formula	symmetry	functional	average interlayer spacing [Å]
BiSb5Se3Te6	Cm	r2SCAN+rVV10	10.17
monoclinic HfS2Se2Ti	Pm	PBE+D3(BJ)	5.843